Computed values

Si3Ge (P-4m2) with Ga on 6.25% of the Ge sites (7.5×10²⁰ cm⁻³), ordered alloy, periodic array of neutral dopants, at the undoped r2SCAN lattice, no spin-orbit coupling | LAK on r2SCAN geometries (remark: the same calculation in HSE06 missed its lab check) | rigid-band optical mass of the undoped host at the same hole density: 0.359 m_e | unscreened plasma energy of the undoped host in the rigid-band approximation at the same hole concentration: 1.70 eV
2H-WS2 (P63/mmc) with Ta on 3.12% of the W sites (5.7×10²⁰ cm⁻³), bulk layered crystal, periodic array of neutral dopants, at the undoped r2SCAN+rVV10 lattice, no spin-orbit coupling | HSE06 on r2SCAN+rVV10 geometries (remark: this method missed its lab check) | rigid-band optical mass of the undoped host at the same hole density: 0.715 m_e | unscreened plasma energy of the undoped host in the rigid-band approximation at the same hole concentration: 1.05 eV
Si$_3$Ge in the P-4m2 structure with 4.17% Sb occupancy of the Si sublattice (1.5×10²¹ cm⁻³), ordered alloy, periodic array of neutral dopants, site beside 2 Si and 2 Ge, at the undoped r2SCAN lattice, site symmetry mm2, no spin-orbit coupling | HSE06 on r2SCAN geometries (remark: this method missed its lab check; another form is close in energy, and other methods may prefer it; the sampled k-points may miss some valleys) | optical mass m$_{opt}$ with the donors replaced by host atoms and jellium at the same free-electron count: 0.438 m_e | unscreened free-carrier plasma energy of the undoped crystal with as many electrons and a uniform neutralising background: 2.18 eV
B-substituted 3C-SiC (F-43m) at a doping level of 3.0×10²¹ atoms/cm³ (6.25% of C lattice positions), periodically doped with neutral impurities, r2SCAN cell parameters from before doping, excluding SOC | r²SCAN (remark: the same calculation in HSE06 missed its lab check) | rigid-band optical mass of the undoped host at the same hole density: 0.734 m_e | unscreened plasma energy of the undoped host in the rigid-band approximation at the same hole concentration: 2.38 eV
gallium-doped SiGe (F-43m) with a dopant concentration of 7.3×10²⁰ atoms/cm³ (3.12% of the silicon replaced), long-range-ordered alloy, regularly spaced neutral dopants, constrained to the pristine r2SCAN cell, no SO coupling | TASK on r2SCAN geometries (remark: the same calculation in HSE06 missed its lab check) | rigid-band optical mass of the undoped host at the same hole density: 0.293 m_e | unscreened plasma energy of the undoped host in the rigid-band approximation at the same hole concentration: 1.86 eV
2H-MoSe$_2$ (space group P63/mmc) with Ta replacing 4.17% of the Mo atoms (6.7×10²⁰ cm⁻³), ordered uncharged dopants in a bulk layered crystal, r2SCAN+rVV10-optimized lattice of the undoped material, spin-orbit effects ignored | LAK on r2SCAN+rVV10 geometries (remark: the same calculation in HSE06 missed its lab check) | rigid-band optical mass of the undoped host at the same hole density: 0.992 m_e | unscreened plasma energy of the undoped host in the rigid-band approximation at the same hole concentration: 0.967 eV
Sb-substituted 3C-SiC (F-43m) at a doping level of 1.5×10²¹ atoms/cm³ (3.12% of C lattice positions), periodically doped with neutral impurities, r2SCAN cell parameters from before doping, excluding SOC | HSE06 on r2SCAN geometries (remark: this method missed its lab check) | optical mass for the same number of electrons added to the frozen bands of the undoped host: 0.362 m_e | unscreened plasmon energy of the undoped host at matched electron density in the rigid-band approximation (RBA): 2.40 eV
2H-MoSe$_2$ (space group P63/mmc) with Ta replacing 3.12% of the Mo atoms (5.0×10²⁰ cm⁻³), ordered uncharged dopants in a bulk layered crystal, r2SCAN+rVV10-optimized lattice of the undoped material, spin-orbit effects ignored | TASK on r2SCAN+rVV10 geometries (remark: the same calculation in HSE06 missed its lab check; the sampled k-points may miss some valleys) | optical mass m$_{opt}$ with the acceptors replaced by host atoms and jellium at the same hole count: 0.950 m_e | unscreened ħω_p (undoped host, same hole concentration in jellium): 0.856 eV
Al-doped 4H-SiC (P6₃mc, 0.781% of Si sites substituted, 3.8×10²⁰ cm⁻³), neutral dopants periodically arranged on hexagonal sites (4 C neighbors, symmetry 3m), undoped lattice constants from r2SCAN, SOC omitted | r²SCAN (remark: the same calculation in HSE06 missed its lab check; another form is close in energy, and other methods may prefer it) | rigid-band optical mass of the undoped host at the same hole density: 1.19 m_e | unscreened plasma energy of the undoped host in the rigid-band approximation at the same hole concentration: 0.663 eV
Si (Fd-3m) doped with 0.781 at.% substitutional Ga (3.9×10²⁰ cm⁻³), periodically doped with neutral impurities, r2SCAN cell parameters from before doping, excluding SOC | LAK on r2SCAN geometries (remark: the same calculation in HSE06 missed its lab check) | rigid-band optical mass of the undoped host at the same hole density: 0.360 m_e | unscreened plasma energy of the undoped host in the rigid-band approximation at the same hole concentration: 1.22 eV
bismuth-doped SiGe (F-43m) with a dopant concentration of 3.7×10²⁰ atoms/cm³ (1.56% of the silicon replaced), long-range-ordered alloy, regularly spaced neutral dopants, constrained to the pristine r2SCAN cell, no SO coupling | r²SCAN (remark: the same calculation in HSE06 missed its lab check) | optical mass for the same number of electrons added to the frozen bands of the undoped host: 0.333 m_e | unscreened plasmon energy of the undoped host at matched electron density in the rigid-band approximation (RBA): 1.23 eV
2H-WSe$_2$ (space group P63/mmc) with As replacing 2.08% of the Se atoms (6.7×10²⁰ cm⁻³), ordered uncharged dopants in a bulk layered crystal, r2SCAN+rVV10-optimized lattice of the undoped material, spin-orbit effects ignored | HSE06 on r2SCAN+rVV10 geometries (remark: this method missed its lab check; the sampled k-points may miss some valleys) | optical mass m$_{opt}$ with the acceptors replaced by host atoms and jellium at the same hole count: 0.757 m_e | unscreened ħω_p (undoped host, same hole concentration in jellium): 1.11 eV
heavily Sb-doped 4H-SiC (P6_3mc) with 2.08% substitution on the C sublattice (1.0×10²¹ cm⁻³), neutral dopants periodically arranged on hexagonal sites (4 Si neighbors, symmetry 3m), undoped lattice constants from r2SCAN, SOC omitted | LAK on r2SCAN geometries (remark: the same calculation in HSE06 missed its lab check; another form is close in energy, and other methods may prefer it) | optical mass for the same number of electrons added to the frozen bands of the undoped host: 0.443 m_e | unscreened plasmon energy of the undoped host at matched electron density in the rigid-band approximation (RBA): 1.77 eV
B-substituted 3C-SiC (F-43m) at a doping level of 1.8×10²¹ atoms/cm³ (3.7% of Si lattice positions), periodically doped with neutral impurities, r2SCAN cell parameters from before doping, excluding SOC | TASK on r2SCAN geometries (remark: the same calculation in HSE06 missed its lab check) | rigid-band optical mass of the undoped host at the same hole density: 0.679 m_e | unscreened plasma energy of the undoped host in the rigid-band approximation at the same hole concentration: 1.91 eV
B-doped Si (Fd-3m, 3.12 at.% substitutional B, 1.5×10²¹ cm⁻³), periodically doped with neutral impurities, r2SCAN cell parameters from before doping, excluding SOC | TASK on r2SCAN geometries (remark: the same calculation in HSE06 missed its lab check) | rigid-band optical mass of the undoped host at the same hole density: 0.362 m_e | unscreened plasma energy of the undoped host in the rigid-band approximation at the same hole concentration: 2.43 eV
B-doped 4H-SiC (P6₃mc, 0.781% of Si sites substituted, 3.8×10²⁰ cm⁻³), neutral dopants periodically arranged on hexagonal sites (4 C neighbors, symmetry 3m), undoped lattice constants from r2SCAN, SOC omitted | TASK on r2SCAN geometries (remark: the same calculation in HSE06 missed its lab check; another form is close in energy, and other methods may prefer it) | rigid-band optical mass of the undoped host at the same hole density: 1.13 m_e | unscreened plasma energy of the undoped host in the rigid-band approximation at the same hole concentration: 0.678 eV
SiGe (space group F-43m) doped with P to 1.5×10²¹ cm⁻³ (6.25% substitution of Ge), long-range-ordered alloy, regularly spaced neutral dopants, constrained to the pristine r2SCAN cell, no SO coupling | TASK on r2SCAN geometries (remark: the same calculation in HSE06 missed its lab check; the sampled k-points may miss some valleys) | optical mass m$_{opt}$ with the donors replaced by host atoms and jellium at the same free-electron count: 0.380 m_e | unscreened free-carrier plasma energy of the undoped crystal with as many electrons and a uniform neutralising background: 2.31 eV
Si (Fd-3m) with Al on 1.85% of the Si sites (9.2×10²⁰ cm⁻³), periodic array of neutral dopants, at the undoped r2SCAN lattice, no spin-orbit coupling | TASK on r2SCAN geometries (remark: the same calculation in HSE06 missed its lab check) | rigid-band optical mass of the undoped host at the same hole density: 0.338 m_e | unscreened plasma energy of the undoped host in the rigid-band approximation at the same hole concentration: 1.93 eV
antimony-doped SiGe (F-43m) with a dopant concentration of 3.7×10²⁰ atoms/cm³ (1.56% of the silicon replaced), long-range-ordered alloy, regularly spaced neutral dopants, constrained to the pristine r2SCAN cell, no SO coupling | HSE06 on r2SCAN geometries (remark: this method missed its lab check) | optical mass for the same number of electrons added to the frozen bands of the undoped host: 0.326 m_e | unscreened plasmon energy of the undoped host at matched electron density in the rigid-band approximation (RBA): 1.25 eV
2H-WSe$_2$ (space group P63/mmc) with As replacing 1.56% of the Se atoms (5.0×10²⁰ cm⁻³), ordered uncharged dopants in a bulk layered crystal, r2SCAN+rVV10-optimized lattice of the undoped material, spin-orbit effects ignored | TASK on r2SCAN+rVV10 geometries (remark: the same calculation in HSE06 missed its lab check; the sampled k-points may miss some valleys) | optical mass m$_{opt}$ with the acceptors replaced by host atoms and jellium at the same hole count: 0.837 m_e | unscreened ħω_p (undoped host, same hole concentration in jellium): 0.911 eV
Si$_3$Ge (P-4m2) doped to a level of 1.9×10²⁰/cm³ by replacing 1.56% of its Ge with P, long-range-ordered alloy, regularly spaced neutral dopants, constrained to the pristine r2SCAN cell, no SO coupling | TASK on r2SCAN geometries (remark: the same calculation in HSE06 missed its lab check; the sampled k-points may miss some valleys) | optical mass m$_{opt}$ with the donors replaced by host atoms and jellium at the same free-electron count: 0.445 m_e | unscreened free-carrier plasma energy of the undoped crystal with as many electrons and a uniform neutralising background: 0.764 eV
Si (Fd-3m) doped with 1.56 at.% substitutional Bi (7.7×10²⁰ cm⁻³), periodically doped with neutral impurities, r2SCAN cell parameters from before doping, excluding SOC | HSE06 on r2SCAN geometries (remark: this method missed its lab check) | optical mass for the same number of electrons added to the frozen bands of the undoped host: 0.353 m_e | unscreened plasmon energy of the undoped host at matched electron density in the rigid-band approximation (RBA): 1.74 eV
gallium-doped SiGe (F-43m) with a dopant concentration of 3.7×10²⁰ atoms/cm³ (1.56% of the silicon replaced), long-range-ordered alloy, regularly spaced neutral dopants, constrained to the pristine r2SCAN cell, no SO coupling | r²SCAN (remark: the same calculation in HSE06 missed its lab check) | rigid-band optical mass of the undoped host at the same hole density: 0.298 m_e | unscreened plasma energy of the undoped host in the rigid-band approximation at the same hole concentration: 1.30 eV
Si$_3$Ge in the P-4m2 structure with 4.17% Bi occupancy of the Si sublattice (1.5×10²¹ cm⁻³), ordered alloy, periodic array of neutral dopants, site beside 2 Si and 2 Ge, at the undoped r2SCAN lattice, site symmetry mm2, no spin-orbit coupling | LAK on r2SCAN geometries (remark: the same calculation in HSE06 missed its lab check; another form is close in energy, and other methods may prefer it) | optical mass for the same number of electrons added to the frozen bands of the undoped host: 0.473 m_e | unscreened plasmon energy of the undoped host at matched electron density in the rigid-band approximation (RBA): 2.10 eV
heavily antimony-doped 3C-SiC (F-43m) with 0.926% carbon-site substitution (4.5×10²⁰ cm⁻³), periodically doped with neutral impurities, r2SCAN cell parameters from before doping, excluding SOC | TASK on r2SCAN geometries (remark: the same calculation in HSE06 missed its lab check) | optical mass for the same number of electrons added to the frozen bands of the undoped host: 0.308 m_e | unscreened plasmon energy of the undoped host at matched electron density in the rigid-band approximation (RBA): 1.42 eV
Ga-substituted 3C-SiC (F-43m) at a doping level of 3.0×10²¹ atoms/cm³ (6.25% of Si lattice positions), periodically doped with neutral impurities, r2SCAN cell parameters from before doping, excluding SOC | r²SCAN (remark: the same calculation in HSE06 missed its lab check) | rigid-band optical mass of the undoped host at the same hole density: 0.734 m_e | unscreened plasma energy of the undoped host in the rigid-band approximation at the same hole concentration: 2.38 eV
2H-WS$_2$ (P63/mmc) containing 2.3×10²¹ cm⁻³ substitutional Cl_S defects (6.25% of S sites), ordered uncharged dopants in a bulk layered crystal, r2SCAN+rVV10-optimized lattice of the undoped material, spin-orbit effects ignored | HSE06 on r2SCAN+rVV10 geometries (remark: this method missed its lab check; the sampled k-points may miss some valleys) | optical mass m$_{opt}$ with the donors replaced by host atoms and jellium at the same free-electron count: 0.582 m_e | unscreened free-carrier plasma energy of the undoped crystal with as many electrons and a uniform neutralising background: 2.33 eV
2H-MoSe$_2$ (space group P63/mmc) with Re replacing 3.12% of the Mo atoms (5.0×10²⁰ cm⁻³), ordered uncharged dopants in a bulk layered crystal, r2SCAN+rVV10-optimized lattice of the undoped material, spin-orbit effects ignored | r2SCAN on r2SCAN+rVV10 geometries (remark: the same calculation in HSE06 missed its lab check; the sampled k-points may miss some valleys) | optical mass m$_{opt}$ with the donors replaced by host atoms and jellium at the same free-electron count: 0.666 m_e | unscreened free-carrier plasma energy of the undoped crystal with as many electrons and a uniform neutralising background: 1.02 eV
2H-MoSe$_2$ (space group P63/mmc) with P replacing 2.08% of the Se atoms (6.7×10²⁰ cm⁻³), ordered uncharged dopants in a bulk layered crystal, r2SCAN+rVV10-optimized lattice of the undoped material, spin-orbit effects ignored | TASK on r2SCAN+rVV10 geometries (remark: the same calculation in HSE06 missed its lab check; the sampled k-points may miss some valleys) | optical mass m$_{opt}$ with the acceptors replaced by host atoms and jellium at the same hole count: 0.951 m_e | unscreened ħω_p (undoped host, same hole concentration in jellium): 0.988 eV
crystalline Si$_3$Ge (P-4m2) with 2.5×10²⁰ cm⁻³ of As impurities at 2.08% Ge-site occupancy, long-range-ordered alloy, regularly spaced neutral dopants, constrained to the pristine r2SCAN cell, no SO coupling | TASK on r2SCAN geometries (remark: the same calculation in HSE06 missed its lab check; the sampled k-points may miss some valleys) | optical mass m$_{opt}$ with the donors replaced by host atoms and jellium at the same free-electron count: 0.446 m_e | unscreened free-carrier plasma energy of the undoped crystal with as many electrons and a uniform neutralising background: 0.881 eV
heavily Sb-doped 4H-SiC (P6_3mc) with 2.08% substitution on the Si sublattice (1.0×10²¹ cm⁻³), neutral dopants periodically arranged on hexagonal sites (4 C neighbors, symmetry 3m), undoped lattice constants from r2SCAN, SOC omitted | r²SCAN (remark: the same calculation in HSE06 missed its lab check; another form is close in energy, and other methods may prefer it) | optical mass for the same number of electrons added to the frozen bands of the undoped host: 0.430 m_e | unscreened plasmon energy of the undoped host at matched electron density in the rigid-band approximation (RBA): 1.80 eV
2H-WS$_2$ (space group P63/mmc) with N replacing 1.56% of the S atoms (5.7×10²⁰ cm⁻³), ordered uncharged dopants in a bulk layered crystal, r2SCAN+rVV10-optimized lattice of the undoped material, spin-orbit effects ignored | TASK on r2SCAN+rVV10 geometries (remark: the same calculation in HSE06 missed its lab check) | rigid-band optical mass of the undoped host at the same hole density: 0.740 m_e | unscreened plasma energy of the undoped host in the rigid-band approximation at the same hole concentration: 1.04 eV